Computed values

Sn3GeO8 (Pmmm) (-1% biaxial strain in the (001) plane) was studied in DFT (PBEsol), where its hole effective mass m$_h$* harmonically averaged over directions equals 1.520 m_0, its energy relative to the unstrained structure equals 4.473 meV/atom and its mean in-plane stress (negative in compression) equals -5.861 GPa.

InBP$_2$ (#187) was studied in rev-vdW-DF2, where its volumetric mass density equals 3.369 g/cm3, its mean nearest-neighbour distance equals 2.243 Å, its lattice parameter a equals 3.885 Å, its lattice parameter c equals 7.072 Å and its average In-site bond length (3 nearest neighbors) equals 2.243 Å.

TiTaMo$_2$ (#44) was studied in EAM (force field), where its lowest ω$_{opt}$(Γ) (< 0 if imaginary) equals 116.8 cm⁻¹.

YFe$_2$ (#194) ((0001) in-plane biaxial strain of +0.75%) was studied in DFT (PBE), where its DOS near E$_F$ (about ±0.4 eV) equals 1.037 states/eV per atom, its spin polarization P close to the Fermi level equals -17.57 % and its largest on-site spin moment equals 1.826 μB. In experiments on unstrained YFe2 (cubic, Fd-3m), the ordered moment is 1.77 μB (for Fe, from net magnetization and neutron Y moment).

Li$_2$ZnOSe (#123) (under uniaxial strain of +2.4% in the [100] direction) was studied in PBE0 (remark: doubtful: the step to a band edge, which was taken from another method's bands, may not hold here), where its calculated bandgap equals 1.9 eV.

WC-type VN was studied in LAK (remark: doubtful), where its DOS near E$_F$ (about ±0.2 eV) equals 0.093 states/eV per atom.

Within PW91, ordered ZrIn$_{1.5}$Al$_{1.5}$ (#115) is found to have a DOS near E$_F$ (about ±0.2 eV) of 0.522 states/eV per atom.

PtCu$_3$ (#221) was studied in EAM (force field), where its VRH shear modulus G equals 51.71 GPa, its Hill-averaged Young's modulus equals 140.3 GPa, its stiffness matrix element C11 equals 196.4 GPa, its stiffness matrix element C12 equals 146.4 GPa, its stiffness matrix element C44 equals 83.80 GPa and its Poisson's ratio ν$_H$ in the Hill approximation equals 0.357.

Within GW (G0W0@PBE), ordered AlAs$_{0.5}$Sb$_{0.5}$ (#160) is found to have a calculated bandgap of 1.2 eV.

Sr$_2$Cu$_3$InO$_7$ (#47) (8 GPa) was studied in DFT (PBEsol), where its DOS near E$_F$ (about ±0.4 eV) equals 0.262 states/eV per atom.

ordered Cd$_{0.5}$Hg$_{0.5}$Te (#156) was studied in DFT (PBEsol), where its ΔH$_f$ equals -0.3 eV/atom.

ordered Ta$_{0.2}$Nb$_{0.8}$C (#166) ((0001) in-plane biaxial strain of +4.5%) was studied in LDA (VWN) (remark: doubtful: the k-mesh, or the interpolation on it, may be too coarse), where its DOS near E$_F$ (about ±0.2 eV) equals 0.416 states/eV per atom.